Calculated properties

* CH3-terminated amorphous SiO2 (4.1 Si-CH3 nm⁻²), C atom (in a molecule with no bond to the surface; bonded to 3 C) of intact adsorbed benzaldehyde, coverage 0.69 per nm²: HSE06 ΔSCF on r2SCAN+rVV10 geometries (remark: not checked against measurements; one small patch, and a learned potential made the glass; at best metastable, as a reacted form is lower) core-level C 1s binding-energy shift (relative to C bonded to 3 C in gaseous benzaldehyde) -1.09 eV
* amorphous ZrO2 film on amorphous Al2O3, O vacancy (charge 0; 0.3 Å into the amorphous Al2O3 from the interface; nearest its centre are Al at 1.6 Å, Zr at 1.9 Å and Zr at 2.1 Å) in a stack: PBEsol on HSE06 geometries (remark: atoms' shifts narrowly missed their lab check; one small model of the interface) defect-induced initial-state O 1s CLS of a single atom at 3.4 Å from the centre of the defect -0.08 eV, defect-induced initial-state O 1s CLS of a single atom at 3.5 Å from the centre of the defect -0.05 eV, defect-induced initial-state Zr 3d CLS of a single atom at 3.6 Å from the centre of the defect -0.02 eV, defect-induced initial-state Al 2p CLS of a single atom at 3.6 Å from the centre of the defect 0.09 eV
* B-Nb2O5 (C2/c), interstitial Zn: r2SCAN (remark: this charge state isn't settled) nearest-neighbour Zn–O distance, charge state +1 1.93 Å
* the reaction CH3CH2CH2CH3* → CH3CH2CH2CH2* + H* on Pt(111): harmonic transition-state theory on optB88-vdW//rev-vdW-DF2 (remark: the same calculation in rev-vdW-DF2 missed its lab check on barriers) log10 of the forward rate constant in s⁻¹ at 200 °C 4.9, log10 of the forward rate constant in s⁻¹ at 300 °C 6.2, log10 of the forward rate constant in s⁻¹ at 400 °C 7.1, log10 of the reverse reaction rate per site in s⁻¹ at unit coverages and 300 °C 6.1, log10 of the probability of reaction per surface impingement from the gas at 300 °C -3.7